First-principles data

According to r2SCAN+rVV10 shifted to the HSE06 gap, CaAu2SnSe4 in No. 23 has a refractive index at long wavelengths of 2.71, an electronic permittivity of 7.37, a refractive index at 589 nm of 3.03, a birefringence at long wavelengths of 0.268, a birefringence at 589 nm of 0.338 and an onset of direct absorption at 1 per μm of 2.57 eV.
According to GW (G0W0@r2SCAN), FeZrF6 in Immm has a calculated least direct gap of 4.90 eV, a calculated band gap with spin-orbit coupling of 4.86 eV, a quasiparticle weight at valence top of 0.69 and a quasiparticle weight at conduction bottom of 0.71.
According to r2SCAN+U, MnHf(SO4)3 in R3c has an electrons per atom (filled shells, Mn 3d) of 5.1, a band centre from the valence band top (filled shells, Mn 3d) of -1.45 eV, an electrons per atom (filled shells, Hf 5d) of 1.7, a band centre from the valence band top (filled shells, Hf 5d) of -5.74 eV, an electrons per atom (filled shells, S 3p) of 1.2 and a band centre from the valence band top (filled shells, S 3p) of -7.26 eV.
At the r2SCAN+rVV10 level, Rb2SeBr4Cl2 in No. 139 shows an electrons per atom (filled shells, Rb 4p) of 6.0, a band centre from the valence band top (filled shells, Rb 4p) of -9.22 eV, an electrons per atom (filled shells, Se 4p) of 3.1, an electrons per atom (filled shells, Br 4p) of 5.4, a band centre from the valence band top (filled shells, Br 4p) of -1.35 eV and an electrons per atom (filled shells, Cl 3p) of 5.4.
According to r2SCAN+U, FeScIrO6 in No. 163 has a mean Bader basin volume (Fe) of 7.8 Å³, a mean Bader basin volume (Sc) of 8.1 Å³, a mean Bader basin volume (Ir) of 10.6 Å³ and a mean Bader basin volume (O) of 11.9 Å³.
According to r2SCAN meta-GGA, Sc5Mg2Rh2Pt in No. 127 has an energy of formation of -0.7 eV/atom.
According to r2SCAN shifted to the HSE06 gap with spin–orbit coupling, CsKTlSb in Amm2 has a calculated onset above band gap of 0.08 eV, an onset of direct absorption at 10 per μm of 1.31 eV, a direct absorption at 589 nm of 23 per μm and an efficiency of an ideal solar cell 0.5 μm thick by direct absorption of 15.3 %.
According to r2SCAN meta-GGA, V7Sn in I4/mmm has a unscreened plasma energy of free electrons of 3.04 eV, a lowest plasmon of 18.32 eV, a sunlight absorbed by an opaque piece of 42 %, a daylight through a 10 nm film of 20 % and a mean interband ε2 from 800 to 2500 nm of 44.
At the r2SCAN shifted to the HSE06 gap level, Ba2TeO5 in No. 15 shows an onset of direct absorption at 1 per μm of 4.70 eV, a calculated onset above band gap of 0.37 eV, an onset of direct absorption at 10 per μm of 5.37 eV, a direct absorption at 589 nm of 0.00 per μm and an efficiency of an ideal solar cell 0.5 μm thick by direct absorption of 0.0 %.
At the r2SCAN with spin–orbit coupling level, Sr2YSbO6 in No. 148 shows a valence spin splitting of 0.00 meV, a valence spin splitting coefficient α of 0.00 eV Å, a conduction spin splitting of 0.00 meV and a conduction spin splitting coefficient α of 0.00 eV Å.
According to r2SCAN meta-GGA, DyNiIn in No. 189 has a bulk modulus of 95 GPa.
According to r2SCAN meta-GGA, Nb2Rh9Zn in No. 123 has a mean Bader basin volume (Nb) of 11.7 Å³, a mean Bader basin volume (Rh) of 15.2 Å³ and a mean Bader basin volume (Zn) of 10.7 Å³.